Computed values

formula	symmetry	method	remark	density of states within about 0.4 eV of the Fermi energy [states/eV per atom]
MoWO4	P-421m	r2SCAN meta-GGA	-	0.251
Ba6NaCd2In3	Immm	WC	-	0.836
Ir1 Sr1 Zn2	Cm, monoclinic	optB86b-vdW	-	0.489
Ge2 Pt1	Fm-3m, cubic	rMS-RPBEl	doubtful	0.373